formula	symmetry	system	theory	remark	result
Ca3Ag2Ge4	C2/m	Sb substituting for Ge (3-fold site), 1 in 12	hybrid DFT (HSE06)	-	substitutional energy -0.37 eV
ordered In0.8Ga0.2Te0.6Se0.4	R3m, no. 160	-	DFT-PBEsol	-	C44 21.20 GPa; Voigt-Reuss-Hill Poisson ratio ν_VRH 0.337; polycrystalline longitudinal sound velocity 3.340 km s⁻¹; transverse wave speed cT in a polycrystalline solid 1.655 km s⁻¹; Debye temperature (elastic) 185.7 K
La2Ni2Ga	C2/c	(010) surface, 5.5 Å film	DFT (r2SCAN)	-	density of states N(E) averaged over approximately EF ± 0.2 eV 0.733 states/eV per atom
Mg4Pd3In	P4/mmm, no. 123	tin-on-magnesium substitution, sublattice concentration 1/16	MACE-MPA-0 (machine-learned potential)	-	substitutional energy 0.37 eV
GaMg3	Pm-3m, no. 221	-	hybrid DFT (HSE06)	-	calculated band-gap energy 0.00 eV
ordered Ga0.25Al1.75NP	Cm, no. 8	neutral missing phosphorus atom (site 4 of 4), vs. pure elements, 48 atoms/cell	DFT-PBEsol	-	defect formation enthalpy ΔHf 1.39 eV
ordered Ba0.5Sr0.5Ge	Pmc21, no. 26	neutral missing strontium atom, vs. pure elements, 32 atoms/cell	rev-vdW-DF2	doubtful: it includes the strain energy of another functional's geometry	defect formation enthalpy ΔHf 1.96 eV
Ti2WRh	P4/mmm, no. 123	-	r2SCAN+rVV10	-	calculated band-gap energy 0.00 eV
BeHgZn2Te4	I-4, no. 82	gallium-on-zinc substitution (site 2 of 2), sublattice concentration 1/10	DFT (r2SCAN)	-	calculated width of the largest electronic gap close to EF 1.232 eV; calculated electronic gap between occupied and empty levels 0.000 eV
In7PAsSb5	P1, no. 1	bismuth-on-antimony substitution (site 4 of 5), sublattice concentration 1/10	SevenNet-0 (machine-learned potential)	-	substitutional energy 0.33 eV
half-Heusler TiPtGe	F-43m, no. 216	scandium-on-platinum substitution, sublattice concentration 1/8	DFT-PBEsol	-	substitutional energy 5.30 eV
VSe2H	-	neutral missing selenium atom in a sheet, vs. pure elements, 48 atoms/cell	DFT (r2SCAN)	-	defect formation enthalpy ΔHf 1.52 eV